Simulation summary

## Si₀.₄₇₁C₀.₁₆₅N₀.₃₆₅:H glass (15 at.% H, 2.283 g/cc)
r²SCAN results
remark: a learned potential made the glass
static relative permittivity εr: 7.54

## aluminum silicon phosphorus oxide glass (Al₀.₅₅Si₀.₂₆P₀.₁₉O₁.₈₂)
r²SCAN results
remark: a learned potential made the glass
static relative permittivity εr: 5.80

## Si₂₄.₆Mg₁₄Y₃.₈O₃₄.₅N₂₃ glass
r2SCAN+rVV10 results
remark: a learned potential made the glass
mass density: 3.167 g cm⁻³
modulus of elasticity in tension: 144 GPa
mean coordination of the cations: 4.45
average bond length: 1.902 Å
ΔE_form: -2.29 eV/atom

## amorphous Nb32Zr7Te61 oxide
r2SCAN+rVV10 results
remark: a learned potential made the glass
mass density: 5.092 g cm⁻³
modulus of elasticity in tension: 49.7 GPa
mean coordination of the cations: 4.70
average bond length: 1.971 Å
ΔE_form: -1.89 eV/atom